Simulation summary

[TM] hexagonal YTlSSe (11-20) surface [P63mc], 10.1 Å film (remark: doubtful: it includes the strain energy of another functional's geometry): surface energy = 0.7 J/m2
[r²SCAN] tetragonal Sr4Ca4SiGe3 [I4mm]: bulk modulus = 34 GPa
[Stillinger-Weber (force field)] tetragonal CdS (0 0 1) surface [P42/mnm], 10.4 Å film: surface energy = 0.8 J/m2
[HSE] palmierite-type Ba3Nb2O8, As_O defect (2-fold site), 1 in 16: calculated widest gap near the Fermi level = 2.716 eV, net spin moment of the cell = 1 μB, largest spin moment on one atom = 0.357 μB
[r2SCAN+SOC] tetragonal MgY2Al [P4/mmm]: density of states within about 0.4 eV of the Fermi level = 0.656 states/eV per atom
[r²SCAN] monoclinic Y3Pt2Ni [P21/m]: lattice constant a = 5.531 Å, lattice constant b = 4.380 Å, lattice constant c = 10.74 Å
[r2SCAN+rVV10] trigonal Ta2WSe4Te2 [P3m1], S_Te defect (site 1 of 2), 1 in 8 (remark: doubtful: the cells may differ in a second way, such as a distortion that only some of them made, so their differences needn't come from the stated change): density of states within about 0.4 eV of the Fermi level = 0.480 states/eV per atom
[SevenNet-l3i5 (machine-learned potential)] tetragonal Ta4Cr [I4/m]: volume = 17 Å³/atom
[r²SCAN] cubic MgNbOsGa [F-43m], neutral Mg_Ga defect, 32-atom cell: mean outward shift of the defect site's first shell of neighbours = 0.017 Å, largest shift of a host atom = 0.022 Å
[BEEF-vdW] tetragonal Hg4S2SeTe [I-42m], Bi_Te defect, 1 in 4 (remark: doubtful): net spin moment of the cell = 0.260 μB, largest spin moment on one atom = 0.060 μB
[HSE] LaPtSb [P63/mmc], Cd substituting for Sb, 1 in 8: calculated gap between filled and empty levels = 0.000 eV
[r²SCAN] ZrWO4 [I41/amd], neutral Ne interstitial, 24-atom cell, from the pure elements: formation energy = 3.5 eV